Computed values

With rVV10, we obtain for Br-site S in BrClTh [P2_1/m, monoclinic] (1/8 substitution) a density of states within about 0.4 eV of the Fermi level of 0.531 states/eV per atom.